Computed values

tetragonal cadmium beryllium zinc oxide (CdBeZn2O4) [No. 121]
functional: HSE06
wavenumber of the lowest-lying optical phonon at the Brillouin zone centre (negative if imaginary): 126.6 1/cm

rhombohedral Bi2Se3, uniaxial [11-20] strain of +1.2%
functional: GFN1-xTB (tight binding)
wavenumber of the lowest-lying optical phonon at the Brillouin zone centre (negative if imaginary): 44.28 1/cm

hexagonal scandium rhodium boride (ScRh3B2) [No. 191]
functional: PET-OMAD-S (machine-learned potential)
wavenumber of the lowest-lying optical phonon at the Brillouin zone centre (negative if imaginary): 38.19 1/cm

hexagonal manganese nitride (Mn2N) [No. 194], P = 4 GPa
functional: r2SCAN
wavenumber of the lowest-lying optical phonon at the Brillouin zone centre (negative if imaginary): 169.5 1/cm

monoclinic CaZrP2O8 [No. 12]
functional: MACE-MPA-0 (machine-learned potential)
wavenumber of the lowest-lying optical phonon at the Brillouin zone centre (negative if imaginary): 67.36 1/cm

cubic intermetallic MgCo2In [No. 225]
functional: r2SCAN
wavenumber of the lowest-lying optical phonon at the Brillouin zone centre (negative if imaginary): 191.3 1/cm

monoclinic intermetallic Zn3Al [No. 12], biaxial ε∥ = +1%, (010) plane
functional: SevenNet-0 (machine-learned potential)
wavenumber of the lowest-lying optical phonon at the Brillouin zone centre (negative if imaginary): 65.57 1/cm

tetragonal iron nickel zinc nitride (FeNi2ZnN) [No. 123]
functional: PBEsol
wavenumber of the lowest-lying optical phonon at the Brillouin zone centre (negative if imaginary): 144.3 1/cm

hexagonal Ca3BAsO3 [No. 194]
functional: r2SCAN+D4
wavenumber of the lowest-lying optical phonon at the Brillouin zone centre (negative if imaginary): 83.26 1/cm
mean clamped-ion dielectric constant: 4.741
orientationally averaged refractive index in the long-wavelength limit: 2.177
ne − no: -0.124

cubic intermetallic BaPt4Cd [No. 216]
functional: PBEsol
wavenumber of the lowest-lying optical phonon at the Brillouin zone centre (negative if imaginary): 62.56 1/cm

tetragonal silver cadmium gallium telluride (AgCd2GaTe4) [No. 121], (001) biaxial strain, ε∥ = +1%, ε⊥ = 0
functional: PBEsol
wavenumber of the lowest-lying optical phonon at the Brillouin zone centre (negative if imaginary): 34.49 1/cm

LiLa2AuO2Te2 [P-4m2], +1.5% biaxial strain in the (001) plane, other dimensions held
functional: PBEsol
wavenumber of the lowest-lying optical phonon at the Brillouin zone centre (negative if imaginary): 35.36 1/cm

monoclinic tin bromide (SnBr2) [No. 12], with the lattice vectors of SnCl2
functional: rVV10
wavenumber of the lowest-lying optical phonon at the Brillouin zone centre (negative if imaginary): 38.26 1/cm

monoclinic PbHgSTe [No. 8]
functional: PBEsol
wavenumber of the lowest-lying optical phonon at the Brillouin zone centre (negative if imaginary): -41.18 1/cm

tetragonal titanium tantalum vanadium germanide (Ti2TaVGe2) [No. 115], with the lattice vectors of Ti2ZrVGe2
functional: PET-MAD-S 1.6 (machine-learned potential)
wavenumber of the lowest-lying optical phonon at the Brillouin zone centre (negative if imaginary): 105.7 1/cm

rhombohedral indium aluminum sulfide (InAlS3) [No. 160]
functional: PET-OMat-S+D3(BJ) (machine-learned potential)
wavenumber of the lowest-lying optical phonon at the Brillouin zone centre (negative if imaginary): 49.68 1/cm

tetragonal intermetallic TiCo2Al3 [No. 123]
functional: HSE06
wavenumber of the lowest-lying optical phonon at the Brillouin zone centre (negative if imaginary): 160.3 1/cm

hexagonal scandium gold oxide (ScAuO2) [No. 194]
functional: r2SCAN+D3(BJ)-ATM
wavenumber of the lowest-lying optical phonon at the Brillouin zone centre (negative if imaginary): 44.64 1/cm
mean clamped-ion dielectric constant: 6.661
orientationally averaged refractive index in the long-wavelength limit: 2.581
ne − no: -0.275

rhombohedral InAsO2 [No. 166], with the lattice vectors of InScO2
functional: r2SCAN
wavenumber of the lowest-lying optical phonon at the Brillouin zone centre (negative if imaginary): -126.8 1/cm

TlSiO3 [P-31m]
functional: SevenNet-0 (machine-learned potential)
wavenumber of the lowest-lying optical phonon at the Brillouin zone centre (negative if imaginary): 30.59 1/cm

InAlPSb [Pmm2], on the lattice of InGaPSb
functional: HSE06
wavenumber of the lowest-lying optical phonon at the Brillouin zone centre (negative if imaginary): 37.85 1/cm

hexagonal Ti6HfSiC4 [No. 187]
functional: HSE06
wavenumber of the lowest-lying optical phonon at the Brillouin zone centre (negative if imaginary): 49.83 1/cm

monoclinic lithium yttrium chloride (LiYCl4) [No. 12]
functional: r2SCAN+D3(BJ)
wavenumber of the lowest-lying optical phonon at the Brillouin zone centre (negative if imaginary): 71.08 1/cm

CaAg2Ge2 [I4/mmm], +2% uniaxial strain along [110], other dimensions held
functional: PBEsol
wavenumber of the lowest-lying optical phonon at the Brillouin zone centre (negative if imaginary): 55.98 1/cm